Calculated properties

Calculations on the band of the bend of OH bonded to Si (mixed with the antisymmetric Si-O stretch of O bonded to two Si; the 2nd highest in wavenumber of 3 such; one mode per cell) at the reacting site before the step O-H* + O-SiMe2(NMe2)* → (O)2SiMe2* + HNMe2 (earlier: SiMe2(NMe2)2 binds at O-H and loses NMe2 as HNMe2) on amorphous SiO2 surface model (OH coverage = 4.1 nm⁻²) (cell covering 1.5 square nanometres) with r2SCAN+rVV10 (remark: such values missed their lab check in r2SCAN+rVV10; one small patch, and a learned potential made the glass) yield a harmonic vibrational frequency of 1108 1/cm.

Calculations on an O atom (bonded to 3 Ga; 3.38 Å from the defect) at interstitial H (charge -1; as H on metal; nearest metals Ga at 1.6 Å, Zn at 2.0 Å, Zn at 2.4 Å, Ga at 3.1 Å and Zn at 3.1 Å) in a-InGaZnO4 (cooling rate 3 K/ps) with HSE06 on r2SCAN geometries (remark: such values missed their lab check; a learned potential made the glass; usually not the lowest form at this charge) yield a nuclear quadrupole coupling constant C_Q of ¹⁷O of 5.67 MHz.